First-principles data

TaZrHf2S8 (C2/m, No. 12), 2D sheet, 2 layers
functional: rVV10
energy of cleavage: 0.42 J/m²